Compound; System; Method; Remark; Adsorption energy penalty vs. the clean surface (positive = weaker binding) [eV]
Mo(N(CH3)2)4 adsorbed on Mo(110) precovered with 5.7 CH3 per nm²; 1.75 nm² cell; rev-vdW-DF2; "this method missed its lab check on clean surfaces; an adsorbed state may be short-lived"; 3.37
MoI4 adsorbed on the N(CH3)2-precovered Si-terminated Mo3Si(110) surface (3.7 N(CH3)2/nm²); 1.35 nm² cell; r2SCAN+rVV10//rev-vdW-DF2; "the same calculation in rev-vdW-DF2 missed its lab check on clean surfaces; the layer rearranges into a higher form than its reference, and a lower one may exist; it may split as it lands; the search may have missed a lower arrangement of the layer"; 2.03
Ru(PhEt)(chd) adsorbed on Ru(10-15) precovered with 5.9 O per nm²; 1.69 nm² cell, PhEt: ethylbenzene, chd: 1,3-cyclohexadiene; r2SCAN+rVV10//rev-vdW-DF2; "the same calculation in rev-vdW-DF2 missed its lab check on clean surfaces; a bond is so stretched that an adsorbate may be little more than its pieces; the layer rearranges into a higher form than its reference, and a lower one may exist; an adsorbate's ring lies on the surface, and has nearly left its metal; an adsorbed state may be short-lived; the search may have missed a lower arrangement of the layer"; 2.42
Sc(acac)3 adsorbed on Al/Sc-terminated Al3Sc(111) precovered with 4.9 CH3 per nm²; 2.03 nm² cell, acac: acetylacetonate; RPBE//rev-vdW-DF2; "the same calculation in rev-vdW-DF2 missed its lab check on clean surfaces; it binds differently on the clean surface"; 2.08
SiH3Cl adsorption on the Ru/Si-terminated CsCl-type RuSi(110) surface bearing 13.4 O per nm²; 0.97 nm² cell; RPBE//rev-vdW-DF2; "the same calculation in rev-vdW-DF2 missed its lab check on clean surfaces; the surface itself rearranges; the layer rearranges into a lower form than its reference; it may split as it lands; an adsorbed state may be short-lived; the layer has a lower arrangement that the search missed; may include a further rebuilding of the surface; it binds differently on the clean surface"; 1.09
adsorbed TaBr5 on Si-terminated TaSi2(10-12) carrying 7.9 pre-adsorbed Cl per nm²; 1.53 nm² cell; RPBE//rev-vdW-DF2; "the same calculation in rev-vdW-DF2 missed its lab check on clean surfaces; the surface itself rearranges; the layer rearranges into a lower form than its reference; an adsorbed state may be short-lived; may include a further rebuilding of the surface; the clean surface was searched harder than the layer; it binds differently on the clean surface"; 0.73
Al(CH3)2 adsorbate on Al/Ni-terminated NiAl(110) with a preadsorbed dmap density of 2.4 nm⁻²; 1.64 nm² cell, dmap: 1-dimethylamino-2-propoxide; r2SCAN+rVV10//rev-vdW-DF2; "the same calculation in rev-vdW-DF2 missed its lab check on clean surfaces; the layer rearranges into a higher form than its reference, and a lower one may exist; the layer has a lower arrangement that the search missed; the clean surface's cell may differ in width"; 0.11
SiH2I on the Si-terminated tetragonal WSi2(112) surface at an initial O coverage of 12.9 atoms/nm²; 1.24 nm² cell; r2SCAN+rVV10//rev-vdW-DF2; "the same calculation in rev-vdW-DF2 missed its lab check on clean surfaces; the surface itself rearranges; an adsorbed state may be short-lived; may include a further rebuilding of the surface"; 0.66
adsorbed TiCl4 on the silicon-terminated (111) surface of C54-phase TiSi2 already bearing 17.6 hydrogen adatoms per square nanometer; 1.36 nm² cell; rev-vdW-DF2; "this method missed its lab check on clean surfaces; the surface itself rearranges; the layer has a lower arrangement that the search missed; the search may have missed a lower arrangement of the layer; may include a further rebuilding of the surface; it binds differently on the clean surface"; 0.35
Si2Cl6 on the Co/Si-terminated (100) surface of CoSi at an initial Cl coverage of 6.8 atoms nm⁻²; 1.17 nm² cell; optB88-vdW//rev-vdW-DF2; "the same calculation in rev-vdW-DF2 missed its lab check on clean surfaces; an adsorbed state may be short-lived; it binds differently on the clean surface"; 1.10
Co(EtCp)2 adsorbed on Si-terminated CoSi2(111) precovered with 6.1 Co per nm²; 1.49 nm² cell; optB88-vdW//rev-vdW-DF2; "the same calculation in rev-vdW-DF2 missed its lab check on clean surfaces; includes a transfer of charge that depends on the cell, and is probably overstated; it binds differently on the clean surface"; -0.15
dmap adsorbed on Ni/Si-terminated NiSi(111) precovered with 13.0 Si per nm²; 1.54 nm² cell, dmap: 1-dimethylamino-2-propoxide; rev-vdW-DF2; "this method missed its lab check on clean surfaces; the search may have missed a lower arrangement of the layer; the clean surface's cell may differ in width"; 0.42
Co(CO)4 on the Al/Co-terminated (110) surface of CoAl at an initial H coverage of 4.4 atoms nm⁻²; 0.91 nm² cell; r2SCAN+rVV10//rev-vdW-DF2; "the same calculation in rev-vdW-DF2 missed its lab check on clean surfaces; it may split as it lands; an adsorbed state may be short-lived; the slab's lower magnetic state isn't used"; 0.16
COOH adsorbed on Ir(211) precovered with 1.6 hfac per nm²; 1.82 nm² cell, hfac: hexafluoroacetylacetonate; optB88-vdW//rev-vdW-DF2; "the same calculation in rev-vdW-DF2 missed its lab check on clean surfaces; the clean surface's cell may differ in width"; -0.17
Rh(MeCp)(chd) adsorbed on Rh(111) precovered with 7.6 O per nm²; 1.57 nm² cell, chd: 1,3-cyclohexadiene; r2SCAN+rVV10//rev-vdW-DF2; "the same calculation in rev-vdW-DF2 missed its lab check on clean surfaces; includes a transfer of charge that depends on the cell, and is probably overstated; the layer has a lower arrangement that the search missed; the search may have missed a lower arrangement of the layer; the slab's lower magnetic state isn't used; it binds differently on the clean surface"; 0.40
SiH4 adsorbed on Si-terminated MnP-type RhSi(011) (axes b < a < c) precovered with 10.1 F per nm²; 1.58 nm² cell; RPBE//rev-vdW-DF2; "the same calculation in rev-vdW-DF2 missed its lab check on clean surfaces; the surface itself rearranges; the layer rearranges into a lower form than its reference; an adsorbed state may be short-lived; it may split as it lands; may include a further rebuilding of the surface; it binds differently on the clean surface"; 0.01